crystal	system	theory	remark	result
amorphous SiO2 with 4.1 OH per nm²	reaction O-H* + MoOF4 → O-MoOF3* + HF at a full inhibitor layer of (dimethylamino)trimethylsilane (bound by SiMe3(NMe2) + H* → SiC3H9* + C2H7N; 2.8 per nm²), 1.45 nm² cell	r2SCAN+rVV10	an unconfirmed saddle; one patch of a glass that a learned potential made; the slab has a lower form	Bader charge of the reacting O atom at the transition state -1.42 e; Bader charge of the reacting H atom at the transition state 0.68 e; Bader charge of the reacting Mo atom at the transition state 2.97 e; Bader charge of the reacting F atom at the transition state -0.70 e
amorphous HfO2 surface with an OH density of 6.7 nm⁻²	reaction O-H* + HfCpCl3 → O-HfCl3* + CpH (HfCpCl3 = trichloro(cyclopentadienyl)hafnium) at a full inhibitor layer of bis(dimethylamino)dimethylsilane (bound by SiMe2(NMe2)2 + H* → SiC4H12N* + C2H7N; 1.7 per nm²), 1.19 nm² periodic slab model	r2SCAN+rVV10	one patch of a glass that a learned potential made	Bader charge of the reacting O atom at the transition state -1.26 e; Bader charge of the reacting H atom at the transition state 0.30 e; Bader charge of the reacting Hf atom at the transition state 2.47 e; Bader charge of the reacting C atom at the transition state -0.26 e
amorphous Al2O3 surface with an OH density of 7.2 nm⁻²	reaction C2H5* + H2 → C2H6 + H* at a full inhibitor layer of iodoethane (bound by EtI + H* → C2H5* + HI; 4.5 per nm²), 1.11 nm² periodic slab model	r2SCAN+rVV10	one patch of a glass that a learned potential made; the slab has a lower form	Bader charge of the reacting O atom at the transition state -1.35 e; Bader charge of the reacting C atom at the transition state 0.11 e